Calculated properties

Task: estimate the DFT-r2SCAN result for Mo substitution for Si at the (103)[010] symmetric tilt GB in C11b-type MoSi$_2$ (lowest-energy site, one antisite per 0.99 nm²).
Answer: Mo antisite to nearest Si separation 2.49 angstrom, d$_{min}$(Mo-Mo) from the antisite atom 2.56 angstrom, Bader charge on the Mo antisite atom 0.38 e, m_Mo,antisite (Hirshfeld) 0.00 Bohr magnetons and Voronoi atomic volume of the antisite Mo atom 13.9 Å³